La2Ni2Cd (space group No. 127) was studied in r2SCAN+rVV10, where its net magnetic moment μ equals 0.00 μB per atom. Within r2SCAN+D3, LaBr2F (space group No. 194) is found to have a formation energy of -3.06 eV atom⁻¹. Within r2SCAN, SrMgGeO4 (space group No. 62) is found to have a formation energy of -2.64 eV atom⁻¹. Within r2SCAN+D4, HfNF (space group No. 166) is found to have a crystal density of 10.23 g/cm^3 and a decomposition energy (negative if stable) of 46 meV per atom. MgIrP (space group No. 62) was studied in r2SCAN, where its mean atomic volume equals 14.8 Å³/atom. Within r2SCAN+rVV10, Cs2CaH4 (space group No. 139) is found to have a net magnetic moment μ of 0.00 μB per atom. threefold-coordinated oxygen vacancy adjacent to Ta and Sc in HfO2 at Δμ(O) = −1.6 eV was studied in HSE06, where its trap depth of the first electron equals 1.98 eV, its effective correlation energy U_eff equals 0.135 eV and its E_bind equals 0.602 eV. Ca2PtPb (space group No. 123) was studied in r2SCAN, where its mean atomic volume equals 25.1 Å³/atom.